{"formula": "amorphous SiO₂ surface with an OH density of 4.1 nm⁻²", "case": "tricarbonyl(trimethylenemethane)ruthenium adsorbed on a full inhibitor layer of benzotriazole (bound by benzotriazole + OH* → C6H4N3* + H2O; 2.1 per nm²), slab cell with a surface area of 1.45 nm²", "xc": "r2SCAN+rVV10", "remark": "not checked against measurements; one patch of a glass that a learned potential made; the slab has a lower form", "E_ads of the molecule (negative = bound) [eV]": -0.79}
{"formula": "clean tungsten (110) surface", "case": "Mo(CO)6 adsorbed on a full inhibitor layer of CF3COOH (bound by CF3COOH → C2OF3* + O* + ½ H2; 3.4 per nm²), less one molecule per cell,, slab cell with a surface area of 1.48 nm²", "xc": "optB88-vdW//r2SCAN+rVV10", "remark": "not checked against measurements; the adsorbed precursor has a lower state, perhaps behind a barrier", "E_ads of the molecule (negative = bound) [eV]": -0.99}
{"formula": "a-Si₃N₄ with 4.3 NH₂/nm² and 4.3 NH/nm²", "case": "AsH3 adsorbed, slab cell with a surface area of 1.16 nm²", "xc": "rev-vdW-DF2//r2SCAN+rVV10", "remark": "not checked against measurements; one patch of a glass that a learned potential made; the slab has a lower form", "E_ads of the molecule (negative = bound) [eV]": -0.33}
{"formula": "clean ruthenium (0001) surface", "case": "MoO2Cl2 adsorbed on a full inhibitor layer of bis(dimethylamino)dimethylsilane (bound by SiMe2(NMe2)2 → SiC6H17N2* + ½ H2; 1.9 per nm²), less one molecule per cell,, slab cell with a surface area of 1.57 nm²", "xc": "optB88-vdW//r2SCAN+rVV10", "remark": "not checked against measurements", "E_ads of the molecule (negative = bound) [eV]": -3.11}
{"formula": "clean copper (111) surface", "case": "(cyclopentadienyl)trimethoxohafnium adsorbed, slab cell with a surface area of 0.88 nm²", "xc": "optB88-vdW//r2SCAN+rVV10", "remark": "not checked against measurements", "E_ads of the molecule (negative = bound) [eV]": -1.05}